According to PBEsol, a neutral vacant C site (VC) in lanthanum carbide La₂C₃ (space group I4̄3d) (40-atom supercell, La-rich conditions) (remark: doubtful: it includes the strain energy of another functional's geometry) has a defect formation energy of 0.43 eV.
At the PBEsol level, LiZnPTe₂Se₂ (space group C2) shows a volume of 27.0 Å³/atom.
According to PBEsol, the (0001) surface plane of hexagonal close-packed Lu (d_slab = 5.5 Å) (remark: doubtful: it includes the strain energy of another functional's geometry) has a surface energy of 1.19 J/m2.
At the r2SCAN level, the (0001) surface plane of hcp Ag (d_slab = 11.8 Å) shows a work function of 4.42 eV. Experiment gives Ag (phase not stated) a work function of 4.5 eV (approximate value, before Cs deposition).
At the PBE+D3(BJ) level, a Te substitutional on I (TeI) in SbSeI (space group Pnma) (1-in-8 replacement) shows a net spin moment of the cell of 1 μB and a largest spin moment on one atom of 0.310 μB.
According to PBE, intermetallic Ti₂Nb₂Co₃Ru (space group Fmmm) has a density of states within about 0.4 eV of the Fermi level of 0.886 states/eV per atom, a spin polarisation near the Fermi level of 25.50 % and a largest spin moment on one atom of 1.239 μB.
According to r2SCAN, the (112̄0) surface plane of 2H delafossite AgCoO₂ (d_slab = 4.3 Å) has an ionization energy of 4.82 eV.
At the MACE-MPA-0+D3(BJ) (machine-learned potential) level, the cadmium titanium tin oxide Cd₂TiSnO₆ (space group R3) shows a volume of 12.6 Å³/atom.